When lead incorporated on the antimony sublattice (PbSb) in tetragonal LaSbTe [P4/nmm] (substitution level 1/8) is calculated with DFT (PBE), the substitutional energy is 0.71 eV.